* non-crystalline HfO2 with 6.7 surface OH groups per square nanometer, MoCl5 adsorbed on a full inhibitor layer of butanethiol (bound by BuSH + OH* → C4H9S* + H2O; 3.3 per nm²), surface cell area 1.19 nm²: rev-vdW-DF2//r2SCAN+rVV10 (remark: not checked against measurements; includes a rearrangement of the surface; one patch of a glass that a learned potential made) molecular E_ads, negative for exothermic adsorption -1.40 eV
* C/NiAl(110) adlayer system with atomic C on the mixed Al/Ni termination, supercell area of 0.94 nm²: RPBE//rev-vdW-DF2 (remark: not checked against measurements) adlayer formation energy per adsorbate at 1.1/nm², with gaseous CH4 and H2 as reference states 2.40 eV, adlayer formation energy per adsorbate at 4.3/nm², with gaseous CH4 and H2 as reference states 2.85 eV